Simulation summary

LAK on r2SCAN geometries gives a Zn atom (bonded to 4 O; 3.76 Å from the defect) at interstitial H (charge +1; as a hydroxyl; nearest metals Ga at 2.3 Å, Zn at 2.6 Å, Zn at 2.8 Å, Ga at 3.3 Å and In at 3.5 Å) in amorphous InGaZnO4 of low density (5.24 g/cm³) (remark: such values missed their lab check; a learned potential made the glass) a quadrupole coupling C_Q of ⁶⁷Zn of -20.7 MHz.